Calculated properties

BLYP predicts that Nb4NiInC2(11-20) (#187) (4.7 Å film) (remark: doubtful) has a N(E) within ~0.2 eV of EF of 0.582 states/eV per atom. vdW-DF2 predicts that Zr4TiN5 (#87) has a N(E) within ~0.2 eV of EF of 0.415 states/eV per atom. r2SCAN gives tantalum diboride(1 0 0) (#141) (6.4 Å film) a N(E) within ~0.2 eV of EF of 0.172 states/eV per atom. PBEsol gives Th2Ge(1 0 1) (#140) (6.9 Å film) a N(E) within ~0.2 eV of EF of 1.196 states/eV per atom. EV93 predicts that the (010) surface of Sc6PtSe5 (C2/m) (17.2 Å film) has a N(E) within ~0.2 eV of EF of 0.344 states/eV per atom. PBEsol predicts that a (101) slab of CaCoSb2 (about 8 Å thick (on the ordered crystal's own axes)) has a N(E) within ~0.2 eV of EF of 0.470 states/eV per atom and a spin polarization around the Fermi energy of -2.62 %. r2SCAN predicts that the (001) surface of MoAl (Fd-3m) (4.6 Å film) has a N(E) within ~0.2 eV of EF of 0.929 states/eV per atom. PBEsol gives YZn2Sn2 (#63) (remark: doubtful) a N(E) within ~0.2 eV of EF of 0.243 states/eV per atom. BLYP predicts that BaZn2Bi2(1 0 0) (#139) (5.0 Å film) has a N(E) within ~0.2 eV of EF of 0.731 states/eV per atom. HSE06 gives BaAuNiSn2(1 0 0) (#129) (9.4 Å film) (remark: doubtful) a N(E) within ~0.2 eV of EF of 0.583 states/eV per atom. HSE12+SOC predicts that Y2IrNi(1 0 0) (#11) (10.4 Å film) has a N(E) within ~0.2 eV of EF of 0.385 states/eV per atom. PBEsol predicts that Au8Ga3Sn2(1 0 0) (#12) (20.0 Å film) has a N(E) within ~0.2 eV of EF of 0.367 states/eV per atom. PBEsol+U+SOC predicts that EuAuAs (P63/mmc) has a N(E) within ~0.2 eV of EF of 0.092 states/eV per atom, a largest local magnetic moment (spin contribution) of 6.695 Bohr magnetons and a max. abs. orbital moment on a single atom of 0.030 Bohr magnetons. BLYP gives HfZr2MoC4(11-20) (#160) (8.1 Å film) a N(E) within ~0.2 eV of EF of 0.328 states/eV per atom. LDA gives the (10-10) surface of Mg3NiIn3Ge2 (P-62m) (18.8 Å film) a N(E) within ~0.2 eV of EF of 0.328 states/eV per atom. r2SCAN+SOC predicts that the (001) surface of CaMgPd (Pnma) (12.6 Å film) has a N(E) within ~0.2 eV of EF of 0.393 states/eV per atom.